[DFT-r2SCAN] ScZrAl4 intermetallic [F-43m, no. 216]: ħω_ph at 50% of cumulative ρ(77 K) = 21 meV
[PBEsol + spin-orbit coupling] Sc4GeTe3 [Cmmm, no. 65]: electron-phonon resistivity at 300 K = 32.0 uOhm cm
[r2SCAN + spin-orbit coupling] ScTiSbO6 [P-31c, no. 163], conduction electrons: thermoelectric power (TEP) at 300 K with doping of 1e+18 per cubic centimetre = -664 uV/K, thermoelectric power (TEP) at 300 K with doping of 1e+19 per cubic centimetre = -466 uV/K, thermoelectric power (TEP) at 300 K with doping of 1e+20 per cubic centimetre = -274 uV/K, thermoelectric power (TEP) at 300 K with doping of 1e+21 per cubic centimetre = -121 uV/K
[HSE06 + spin-orbit coupling] NaBa2IO6 [Fm-3m], electrons: thermoelectric power (TEP) at 600 K with doping of 1e+18 per cubic centimetre = -492 uV/K, thermoelectric power (TEP) at 600 K with doping of 1e+19 per cubic centimetre = -297 uV/K, thermoelectric power (TEP) at 600 K with doping of 1e+20 per cubic centimetre = -124 uV/K
[DFT-r2SCAN] SmCuSn intermetallic [P63mc, no. 186]: a-axis resistivity at 300 K = 26 uOhm cm, resistivity ρc at T = 300 K = 80 uOhm cm
[r2SCAN + spin-orbit coupling] barium bismuth oxide Ba5Bi2O2 [C2/m, no. 12], hole carriers (remark: The undoped crystal's own electrons and holes change the coefficient by 10 μV/K or more up to 10¹⁹ per cm³ at 900 K, and the second set's often at heavier doping and lower temperature too. Those values hang on the gap, and on giving electrons and holes the same relaxation time. r2SCAN usually makes a gap too narrow. HSE06 gives these bands a gap of 1.11 eV): thermoelectric power (TEP) at 600 K with doping of 1e+18 per cubic centimetre = 699 uV/K, thermoelectric power (TEP) at 600 K with doping of 1e+19 per cubic centimetre = 502 uV/K, thermoelectric power (TEP) at 600 K with doping of 1e+20 per cubic centimetre = 306 uV/K, thermoelectric power (TEP) at 600 K with doping of 1e+21 per cubic centimetre = 117 uV/K
[DFT-r2SCAN] lead zirconium titanium oxide Pb3ZrTi2O9 [Cm, no. 8]: maximum Pockels coefficient r_max = 39.3 pm/V, largest EO figure of merit n³r = 554 pm/V, maximum n³r/ε with ε along the applied field = 8.14 pm/V
[DFT-r2SCAN] ZnAlF5·2H2O [Imma, no. 74]: nearest-neighbour O–H distance = 0.97 Å, nearest-neighbour H–F distance = 1.77 Å, nearest-neighbour Al–F distance = 1.80 Å, nearest-neighbour Zn–O distance = 2.02 Å